Calculated properties

PBEsol+SOC gives PbTa2 (space group I4/mmm) an average DOS within approximately ±0.2 eV of the Fermi level of 0.439 states/eV per atom and a mean Fermi velocity ⟨v_F⟩ of 4.566 10⁵ m/s. hybrid DFT (HSE06) gives AlGaAsSb (space group R3m) (shear strain of +3% between the [11-20] and [0001] directions) a theoretical minimum direct band gap of 0.463 eV.